Calculated properties

rev-vdW-DF2//r2SCAN+rVV10 predicts that the etch step *AlF3 + HF(g) → *AlF3-F + H (on 1 O) (HF splitting its H-F bond) on fluorinated α-Al2O3(0001), with 15.3 bridging F per nm² (1.37 nm² cell) (remark: not checked against measurements; a lower path may exist; a surface atom is also pulled from its site; the reacting atom has left the lattice) has an Ea (reverse) of 3.49 eV.
ωB97M-V//ωB97X-D3(BJ) gives the CHF2⁺ + CF3CH2OCF2 + 2e⁻ fragmentation channel of gas-phase CF3CH2OCF2CHF2 under electron impact (parent molecule: 1,1,2,2-tetrafluoroethyl 2,2,2-trifluoroethyl ether) a 0 K thermochemical threshold energy of 12.67 eV.
ωB97X-D3(BJ) gives gaseous GaHMe2⁺ (doublet, cation of: hydridodimethylgallium) a r(Ga-H) (center to ligand) of 1.533 angstrom, a min. Ga-C distance (centre to ligand) of 1.920 angstrom, a longest center-to-ligand Ga–C distance of 2.359 angstrom, a C–Ga–C angle of 102 degrees, a smallest angle between Ga–C and Ga–H bonds at the same Ga atom of 98 degrees and a maximum C–Ga–H valence angle of 159 degrees.
r2SCAN gives SiC [P63mc] (4H, (0001)[2-1-10] shear, all other stress components relaxed) a volumetric strain at a shear strain of 1.4% of 0.0 %, a volumetric strain at a shear strain of 3.5% of 0.0 %, a volumetric strain at a shear strain of 7% of 0.0 %, a volumetric strain at a shear strain of 10.5% of -0.1 %, a volumetric strain at a shear strain of 14% of -0.2 % and a volumetric strain at a shear strain of 17.5% of -0.3 %.
HSE06-D3(BJ)//r2SCAN+rVV10 with a CCSD(T) cluster correction predicts that the reaction Si-H* + SiCl4 → Si-SiCl3* + HCl (ligand exchange on a hydrogen-ended surface) on Si(111), with one H on each top Si atom (1.15 nm² cell) (remark: not checked against measurements) has a reactant adsorption energy (negative if bound) of -0.36 eV, a net energy change from isolated reactants to isolated products of 0.39 eV, an energy of the adsorbed products relative to the separated reactants, prior to desorption of 0.19 eV and a ΔE_des (gaseous product) of 0.20 eV.
r2SCAN with semicore states gives an O atom (bonded to 4 In at 2.10 to 2.32 Å) (the higher in coupling of 2 such) in amorphous In2O3 (defect-free, quenched sample 3) (remark: such values missed their lab check; a learned potential made the glass) a nuclear quadrupole coupling constant C_Q of ¹⁷O of 2.04 MHz.
RPA@PBEsol//r2SCAN+rVV10 gives MoO2Cl2 adsorbed on Si0.5Ge0.5(100)-(2×1), with one H on each dimer atom (coverage 0.82 per nm², intact) (remark: not checked against measurements; one random arrangement of the alloy; at best metastable, as a reacted form is lower in r2SCAN+rVV10) an adsorption energy E_ads (negative = exothermic) of -0.37 eV.
r2SCAN predicts that ZnO:Ga (P63mc, [Ga] = 2.6×10²¹ cm⁻³, 6.25% of Zn sites) (periodic arrangement of neutral dopant atoms, cell size and shape as in the undoped r2SCAN bulk) (remark: not checked against measurements) has a mean lattice strain Δa/a on cell relaxation of 0.243 %, a strain along the c axis if the cell were allowed to relax of 0.428 %, a strain normal to the c axis if the cell were allowed to relax of 0.150 %, a fractional lattice constant change divided by dopant number density of 0.92 Å3 and a computed change in Eg due only to the lattice strain from the dopants of -0.014 eV.
r2SCAN+rVV10//rev-vdW-DF2 predicts that the reaction CCHCCHO* → CCHCCO* + H* on Ru(10-11) (remark: the same calculation in rev-vdW-DF2 missed its lab check) has an intrinsic activation energy of the surface step, from the adsorbed reactant of 0.65 eV.
optB88-vdW//rev-vdW-DF2 predicts that CN adsorbed on Al/Co-terminated CoAl(110) (remark: the same calculation in rev-vdW-DF2 missed its lab check) has an E_form (ref. CH4(g), NH3(g), H2(g)) of 1.58 eV.
r2SCAN gives P-3m1 Pt2Al3(01-12) under a thin melt-quenched SiO2 layer (surface cell of 151 Å², layer of 40 atoms/nm², ensemble average over 2 samples) (remark: a learned potential made the layer) a mean Al–O bond distance across the interface between added atoms and substrate of 1.83 angstrom, a mean Al–Si bond distance across the interface between added atoms and substrate of 2.71 angstrom and a mean Pt–Si bond distance across the interface between added atoms and substrate of 2.34 angstrom.
ωB97M-V//ωB97X-D3(BJ) predicts that the product complex for the gas-phase silylation reaction ZrF4 + SiH4 → Zr(SiH3)F3 + HF (calculated as a singlet) (remark: not checked against measurements) has an enthalpy change from the free reactants at 298 K of 186.5 kJ mol⁻¹.
ωB97M-V//ωB97X-D3(BJ) predicts that gaseous MoCl2(NCMe)2 (name: bis(acetonitrile)dichloromolybdenum) (remark: a ground state's spin is unsure; the ion is at best metastable) has a Mo(4d) character of the attached electron's orbital at the anion's equilibrium geometry of 69 %, a C(2p) character of the attached electron's orbital at the anion's equilibrium geometry of 22 %, a N(2p) character of the attached electron's orbital at the anion's equilibrium geometry of 4 % and an RMS orbital radius of the additional electron in the relaxed negative ion of 2.3 angstrom.
ωB97M-V//ωB97X-D3(BJ) predicts that the gas-phase dissociation ZnEt(OSiH3)⁺ → ZnEt + SiH3O⁺ (rearranged) (remark: not checked against measurements) has a dissociation energy at 0 K of 1.26 eV.
CCSD(T)//PBE0-D3(BJ) predicts that the gas-phase reaction PdCp2 + H2O → PdCp(OH) + CpH (remark: not checked against measurements; the saddle lies below the separated products; a ground state's spin is unsure; the barrier from the reactants' complex may be much higher) has a ΔH‡ (298 K), one step, relative to separated reactants of 127.9 kJ mol⁻¹.
PBEsol gives tantalum at the (110) twist boundary (Σ3) of bcc molybdenum (areal solute density 1.19 atoms/nm²) (remark: the same calculation in r2SCAN missed its lab check; the solute's site lies off the boundary plane) a strongest-binding-site segregation energy, relative to the most stable site in bulk Mo (negative if bound) of 0.06 eV.
LAK on r2SCAN geometries gives an O atom (bonded to 3 In and 1 Zn at 2.00 to 2.24 Å) in amorphous InGaZnO_x (In/Ga/Zn molar ratio 5/1/6) (no defects, quench #1) (remark: such values missed their lab check; a learned potential made the glass) a nuclear quadrupole coupling constant C_Q of ¹⁷O of -1.94 MHz.
HSE06 gives Bi on Zn's site in wurtzite ZnO [P63mc] (in its lowest form at each charge) (remark: a charge isn't stable at this strain; not checked against measurements) a formation enthalpy change of the defect in charge state +3 with -2% equibiaxial strain in the (001) plane, Fermi energy at the valence-band edge of 605 meV.
transition-state theory on optB88-vdW//r2SCAN+rVV10 predicts that tetrakis(dimethylamido)hafnium adsorbed on a full inhibitor layer of butanethiol (bound by BuSH → C4H9S* + ½ H2; 5.6 per nm²), less one molecule per cell, on clean TiN(100) (1.78 nm² periodic slab model) (remark: not checked against measurements; its electronic state is in doubt; the reference layer relaxed to a lower form; with estimated vibrations) has a decadic logarithm of the molecular desorption rate constant in s⁻¹ at 150 °C of 10.4 and a decadic logarithm of the molecular desorption rate constant in s⁻¹ at 250 °C of 12.1.
ωB97M-V//ωB97X-D3(BJ) gives the gas-phase dissociative ionization e⁻ + RhMe(CO)4 → Rh(CO)4⁺ + CH3 + 2 e⁻ (remark: not checked against measurements) a 0 K thermochemical threshold energy of 8.45 eV.
optB86b-vdW predicts that a parallel bilayer of WS2 in AbA BcB stacking (at -4% biaxial strain, sites lettered from the bottom, anions in capitals) (remark: not checked against measurements; sensitive to the choice of valence shells) has a perpendicular distance between facing atomic planes of neighbouring layers of 3.124 angstrom.
PBEsol on rescaled r2SCAN geometries predicts that a free-standing 0.72 nm thick (110) film of Al3Sc [Pm-3m] (thickness 5 atomic layers, two Al-terminated surfaces, plus an ordered top-side F adlayer, areal density 4.2 at./nm², T = 300 K, I ∥ [001]) (remark: not checked against measurements) has a Sharvin conductance per unit width of 6.32 G₀/nm, a ballistic conductance per unit area of 0.680 ×10¹⁵ S/m², a ballistic conductance per area normalized to the bulk value of 1.16, a ratio of electrical conductivity to that of the bulk for a common constant relaxation time of 0.762 and a ballistic conductance normalized to the clean-film value in the same crystallographic direction of 0.834.
ωB97M-V with measured sublimation enthalpies predicts that the reaction IrCp(CO)2(g) + 5 (CH3)2NNH2(g) → Ir(s) + 5 CH3NCH2(g) + 5 HCN(g) + 2 CO(g) + 15/2 H2(g) (remark: this method missed its lab check) has a reaction enthalpy ΔH at T = 298 K of 7.05 eV.
r2SCAN+rVV10 predicts that cation-codoped polar orthorhombic HfO2 containing La (12.5% of cation sites) and W (6.25% of cation sites) (stress-free boundary conditions, one quasirandom Hf26La4W2O64 simulation cell, whole-cell polarization switching that swaps polar and spacer layers) (remark: not checked against measurements) has a ΔE(reversed − initial), same dopant site occupancy of 14.0 meV per formula unit and a spontaneous polarisation along c, taken as half the switched charge of 44.8 μC/cm².